{"formula": "SiO2(101) surface (α-cristobalite) bearing 4.9 OH/nm² as single silanols", "case": "reaction O-H* + V(NEtMe)4 → O-V(NEtMe)3* + HNEtMe (first ligand exchange), 1.63 nm² supercell", "xc": "HSE06-D3(BJ)//r2SCAN+rVV10", "remark": "not checked against measurements", "adsorption energy before reaction (negative if bound) [eV]": -1.08, "energy of reaction from isolated reactants to isolated products, at the best site identified [eV]": -1.53}
{"formula": "bixbyite indium oxide", "sg": "Ia-3, #206", "case": "Os_In, charge +1, spin 1, on the In site with 6 O at a mean 2.18 Å, about Ci symmetry, nucleus: In with 6 O at 2.12 to 2.29 Å, 3.35 Å from the atom with the most spin, mean of 2 alike", "xc": "r2SCAN on HSE06 geometries", "remark": "the isotropic part lacks core polarization", "isotropic hyperfine coupling constant a_iso for ¹¹⁵In [MHz]": 125, "¹¹⁵In dipolar hyperfine coupling T (A∥ = A_iso + 2T) [MHz]": 3.27}
{"formula": "interstitial O atom close to the interface between SiO2 and Si(001) (model no. 2)", "case": "d = 5.7 Å into a-SiO2 (interface 2), coordination 1 O + 1 Si for charge 0 and 2 Si for charge -2", "xc": "HSE06", "remark": "one site in one model; this method missed its lab check", "isotropic part of the 17O hyperfine tensor at the atom with the largest spin, charge state -1 [MHz]": -41.7}
{"formula": "amorphous Ga-Zn-O with Ga:Zn = 1:1", "case": "Ga atom (with a share of the trapped electrons; neighbours O at 1.88, 1.91 and 2.00 Å; nearest metal Zn at 2.38 Å; 1.34 Å from the defect) at an O vacancy with one H 4.0 Å away (charge -1; as H on metal; the missing O was bonded to 2 Ga and 2 Zn; the metals nearest to the vacant site are Ga at 1.3 Å, Zn at 1.8 Å, Zn at 2.1 Å, Zn at 3.2 Å and Zn at 3.4 Å)", "xc": "HSE06 ΔSCF on r2SCAN geometries", "remark": "not checked against measurements; a learned potential made the glass; metals trap two of the electrons; without the cell's charged background, about 0.2 eV higher per unit of positive charge", "ΔE_B(Ga 2p) with respect to the pristine-film Ga average [eV]": -1.04}